First-principles data

| Crystal | Symmetry | Case | Theory | Lowest optical phonon at the zone centre (negative if imaginary) [cm⁻¹] |
|---|---|---|---|---|
| IrTa2 | I4/mmm | - | PBEsol | 110.1 |
| Sc5GeS4 | I4/m | - | SevenNet-l3i5 (machine-learned potential) | 107.1 |
| In3Al3Se2S4 | P1 | - | PBEsol | 31.79 |
| AgMnPO5 | P-1 | - | MACE-MPA-0 (machine-learned potential) | -41.32 |
| XeC2O4F2 | C2/m | - | PET-OMat-S+D3(BJ) (machine-learned potential) | 60.89 |
| NiMnFe2 | Fm-3m | - | SevenNet-l3i5 (machine-learned potential) | 188.6 |
| SrB6 | Pm-3m | -2.25% uniaxial strain along [110] | r²SCAN | 157.9 |
| Ta6NbMo5 | Immm | - | MACE-MPA-0 (machine-learned potential) | 106.5 |
| InHgAsS | R3m | - | PET-MAD-S 1.6 (machine-learned potential) | 24.02 |
| MgGeO3 | P4mm | - | MACE-MPA-0+D3(BJ) (machine-learned potential) | -73.40 |
| In2GaB2P4N | Imm2 | - | PET-MAD-S 1.6 (machine-learned potential) | 56.95 |
| PbCd3S4 | Pm | - | PET-OMat-S+D3(BJ) (machine-learned potential) | 24.92 |
| GaCd2LiSe4 | I-42m | - | MACE-MPA-0+D3(BJ) (machine-learned potential) | 50.58 |
| Ba4SrMgN2Bi2 | Cmmm | - | PBEsol | 20.18 |
| Sn3SiC | Cm | - | SevenNet-l3i5 (machine-learned potential) | 37.04 |
| Sn2Rh3Ca | P6/mmm | - | HSE06 | -68.35 |